Computed values

formula & case & theory & remark & ΔE$_B$(Ga 2p) with respect to the pristine-film Ga average [eV] \\
\hline
amorphous Ga-Zn mixed oxide with a molar Ga-to-Zn ratio of 2:1 & Ga atom (neighbours O at 1.83, 1.85 and 1.94 Å; H at 1.58 Å; nearest metal Ga at 2.95 Å; 1.58 Å from the defect) at interstitial H (charge -1; as H on metal; nearest metals Ga at 1.6 Å, Zn at 2.1 Å, Zn at 2.8 Å, Ga at 2.9 Å and Zn at 3.5 Å) & HSE06 ΔSCF on r²SCAN geometries & not checked against measurements; a learned potential made the glass; usually not the lowest form at this charge; includes a lasting rearrangement of the glass; without the cell's charged background, about 0.2 eV higher per unit of positive charge & -0.26 \\
amorphous Ga-Zn mixed oxide with a molar Ga-to-Zn ratio of 5:1 & Ga atom (neighbours O at 1.78, 1.83, 1.87 and 1.91 Å; nearest metal Ga at 3.12 Å; 2.39 Å from the defect) at interstitial H (charge +1; as a hydroxyl; nearest metals Ga at 2.4 Å, Ga at 2.5 Å, Ga at 2.5 Å, Zn at 3.0 Å and Ga at 3.1 Å) & LAK ΔSCF on r²SCAN geometries & not checked against measurements; a learned potential made the glass; without the cell's charged background, about 0.2 eV higher per unit of positive charge & 0.30 \\
am-Ga$_2$O$_3$ & Ga atom (with a share of the trapped electrons; neighbours O at 1.88, 1.89 and 1.95 Å; nearest metal Ga at 2.41 Å; 2.83 Å from the defect) at interstitial H (charge -1; as a hydroxyl; nearest metals Ga at 2.4 Å, Ga at 2.6 Å, Ga at 2.8 Å, Ga at 2.8 Å and Ga at 2.9 Å) & HSE06 ΔSCF on r²SCAN geometries & not checked against measurements; a learned potential made the glass; metals trap two of the electrons; without the cell's charged background, about 0.2 eV higher per unit of positive charge & -0.27 \\
amorphous In-Ga mixed oxide with a molar In-to-Ga ratio of 1:2 & Ga atom (neighbours O at 1.80, 1.92 and 1.93 Å; H at 1.53 Å; nearest metal Ga at 2.89 Å; 1.53 Å from the defect) at an O vacancy holding two H (charge +2; as one H on metal and a hydroxyl; the missing O was bonded to 2 In and 1 Ga; nearest metals Ga at 1.9 Å, In at 2.3 Å, In at 2.4 Å, In at 3.4 Å and Ga at 3.5 Å) & LAK ΔSCF on r²SCAN geometries & not checked against measurements; a learned potential made the glass; includes a lasting rearrangement of the glass; without the cell's charged background, about 0.2 eV higher per unit of positive charge & -0.04 \\
amorphous In-Ga mixed oxide with a molar In-to-Ga ratio of 1:1 & Ga atom (neighbours O at 1.86, 1.92, 1.94, 2.04, 2.10 and 2.21 Å; nearest metal Ga at 2.75 Å), undefected host, quenched structure no. 6 & HSE06 ΔSCF on r²SCAN geometries & not checked against measurements; a learned potential made the glass & -0.27 \\
amorphous phase of In-Ga-Zn-O with 2:3:1 cation stoichiometry & Ga atom (neighbours O at 1.86, 1.86, 1.91 and 2.11 Å; H at 1.63 Å; nearest metal Zn at 2.97 Å; 1.63 Å from the defect) at an O vacancy holding one H (charge -1; as H on metal; the missing O was bonded to 1 In, 2 Ga and 1 Zn; nearest metals Ga at 1.6 Å, Ga at 1.8 Å, Zn at 2.5 Å, In at 2.8 Å and Ga at 3.3 Å) & r²SCAN ΔSCF & not checked against measurements; a learned potential made the glass; metals trap two of the electrons, and in HSE06 such forms are almost never as stable as charge +1; without the cell's charged background, about 0.2 eV higher per unit of positive charge & -0.60 \\
amorphous Ga-Zn mixed oxide with a molar Ga-to-Zn ratio of 1:2 & Ga atom (neighbours O at 1.85, 1.87 and 1.91 Å; H at 1.58 Å; nearest metal Zn at 2.96 Å; 1.58 Å from the defect) at an O vacancy holding two H (charge +2; as one H on metal and a hydroxyl; the missing O was bonded to 1 Ga and 3 Zn; nearest metals Ga at 1.7 Å, Zn at 2.3 Å, Zn at 2.8 Å, Zn at 3.0 Å and Zn at 3.4 Å) & LAK ΔSCF on r²SCAN geometries & not checked against measurements; a learned potential made the glass; without the cell's charged background, about 0.2 eV higher per unit of positive charge & -0.01 \\
amorphous In-Ga mixed oxide with a molar In-to-Ga ratio of 1:5 & Ga atom (with a share of the trapped electrons; neighbours O at 1.89, 1.95 and 1.97 Å; nearest metal Ga at 2.52 Å; 1.97 Å from the defect) at an O vacancy holding one H (charge -1; as H on metal; the missing O was bonded to 1 In and 2 Ga; nearest metals Ga at 1.3 Å, Ga at 2.0 Å, In at 2.2 Å, Ga at 3.5 Å and Ga at 3.6 Å) & r²SCAN ΔSCF & not checked against measurements; a learned potential made the glass; metals trap two of the electrons, and in HSE06 such forms are almost never as stable as charge +1; without the cell's charged background, about 0.2 eV higher per unit of positive charge & -1.17 \\
amorphous Ga-Zn mixed oxide with a molar Ga-to-Zn ratio of 1:5 & Ga atom (neighbours O at 1.82, 1.83, 1.87 and 1.89 Å; nearest metal Zn at 2.63 Å), undefected host, quenched structure no. 5 & r²SCAN ΔSCF & not checked against measurements; a learned potential made the glass & 0.04 \\
amorphous phase of In-Ga-Zn-O with 1:4:1 cation stoichiometry & Ga atom (neighbours O at 1.79, 1.80, 1.89 and 1.91 Å; nearest metal In at 2.80 Å; 2.71 Å from the defect) at an O vacancy (charge +2; the missing O was bonded to 3 Ga; nearest metals Ga at 2.4 Å, Ga at 2.7 Å, Ga at 2.9 Å, Ga at 3.3 Å and Ga at 3.5 Å) & LAK ΔSCF on r²SCAN geometries & not checked against measurements; a learned potential made the glass; without the cell's charged background, about 0.2 eV higher per unit of positive charge & 0.38 \\
amorphous In-Ga oxide (In:Ga = 2:1) & Ga atom (with a share of the trapped electrons; neighbours O at 1.87, 1.91 and 1.93 Å; nearest metal In at 2.93 Å; 1.49 Å from the defect) at an O vacancy (charge 0; the missing O was bonded to 1 In and 2 Ga; nearest metals Ga at 1.5 Å, In at 2.1 Å, Ga at 2.1 Å, In at 3.0 Å and In at 3.5 Å) & r²SCAN ΔSCF & not checked against measurements; a learned potential made the glass & -0.58 \\